rVV10 predicts that a neutral Se vacancy (site 4 of 6) in Pt4SSe6Te in Cm (24-atom cell, from the pure elements) has a formation enthalpy of 1.6 eV.
GGA-PBEsol gives a neutral missing Fe atom (site 2 of 4) in MgTa$_{3}$Fe$_{8}$ in Cm (supercell size: 36 atoms, reference: pure elements) (remark: doubtful: it relaxed to a cell whose proportions differ from the given one's by over 8%) a formation enthalpy of 2.2 eV.
MACE-MPA-0+D3(BJ) (machine-learned potential) predicts that a neutral Mg-on-Sn antisite in MgSn2O3 in Pmmn (24-atom cell, from the pure elements) has a formation enthalpy of -1.7 eV.
DFT-LDA gives a neutral In-on-Na antisite (site 1 of 2) in Na2InBiI6 in R3 (40-atom cell, from the pure elements) (remark: doubtful: it includes the strain energy of another functional's geometry) a formation enthalpy of 1.8 eV.